* Hf$_{2}$NiGa$_{3}$ [R$\bar{3}$m], partner: Mg(0001): r2SCAN+rVV10 work of adhesion to Mg(0001) by r2SCAN+rVV10 2.10 J/m², wetting ratio with Mg(0001) by r2SCAN+rVV10 1.484
* Zr$_{3}$N$_{2}$ [R$\bar{3}$c]: r2SCAN+rVV10 work of adhesion to Mg(0001) by r2SCAN+rVV10 2.57 J/m²
* ThNiAs$_{2}$ [P4/nmm]: r2SCAN+rVV10 work of adhesion to Mg(0001) by r2SCAN+rVV10 2.16 J/m², wetting ratio with Mg(0001) by r2SCAN+rVV10 1.524
* Ca$_{2}$YO$_{3}$ [Immm]: r2SCAN+rVV10 work of adhesion to Mg(0001) by r2SCAN+rVV10 1.34 J/m², energy of the interface with Mg(0001) by r2SCAN+rVV10 0.20 J/m², wetting ratio with Mg(0001) by r2SCAN+rVV10 0.95